* Fe5O7 (space group #8): r²SCAN+U mean Bader basin volume (Fe) 7.8 Å³, mean Bader basin volume (O) 11.2 Å³
* C10H10N2O3 (space group #2): r²SCAN+rVV10 mean Bader basin volume (C) 9.2 Å³, mean Bader basin volume (H) 3.8 Å³, mean Bader basin volume (O) 17.0 Å³, mean Bader basin volume (N) 14.3 Å³